HgP2 [P43212], carbon substitutional on phosphorus (C_P), site 8b at 0.02 0.02 0.63
functional: r2SCAN with HSE06 band edges
remark: further charges may be stable
ε(1+/1-) − Ev: 0.12 eV
Ec − ε(1+/1-): 1.69 eV

BaHfO8P2 [C2/m], (11-2)-oriented surface, terminated by O over O, O and PO, from the bulk band edges
functional: r2SCAN
valence band maximum below the vacuum level: 7.9 eV

CN2Sc6 [C2/m]
functional: r2SCAN
heat of formation: -1.1 eV/atom

Tl3BSe3 [P21/m], Si on B's site, in the growth that favours it most
functional: r2SCAN+rVV10 with HSE06 band edges
formation energy with the Fermi level at midgap: 1.31 eV

BaGeS4Si [P21/m], arsenic substitutional on germanium (As_Ge), in the growth that favours it most
functional: r2SCAN+rVV10 with HSE06 band edges
remark: further charges may be stable
charge-state +1 formation energy (EF at the VB maximum): -0.36 eV
charge-state 0 formation energy (EF at the VB maximum): 1.62 eV
charge-state -1 formation energy (EF at the VB maximum): 3.54 eV

Al2Ca4O11Si2 [C2], aluminum vacancy (V_Al)
functional: r2SCAN with HSE06 band edges
remark: further charges may be stable
ε(2+/1+) − Ev: 0.47 eV
Ec − ε(2+/1+): 6.10 eV
ε(2-/3-) − Ev: 2.30 eV
Ec − ε(2-/3-): 4.27 eV

MgS4Sc2 thiospinel, aluminum substitutional on magnesium (Al_Mg)
functional: HSE06
ε(1+/0) − Ev: 2.59 eV
Ec − ε(1+/0): 0.04 eV

ScTiN2 [P4/mmm], (001) surface, ending in TiN over ScN
functional: r2SCAN
work function Φ: 2.9 eV

AlH2Na3O9P2 [C2/m], (100)-oriented surface, terminated by a half-occupied layer of Na over 2 O
functional: r2SCAN
calculated surface gap: 4.77 eV

Ba5Sb4 [Cmce], interstitial H
functional: r2SCAN+rVV10 with HSE06 band edges
unpaired electron count at charge +1: 0.00
unpaired electron count at charge 0: 1
unpaired electron count at charge -1: 0.00

Co3Ru [P-6m2], (10-11)-oriented surface, terminated by Ru over Co
functional: r2SCAN
work function Φ: 4.5 eV

(Co0.25Ru0.75)2MnSn [Fm-3m], random alloy
functional: r2SCAN
mean Co–Mn NN distance: 2.66 Å
mean Co–Sn NN distance: 2.65 Å
mean Ru–Mn NN distance: 2.68 Å
mean Ru–Sn NN distance: 2.68 Å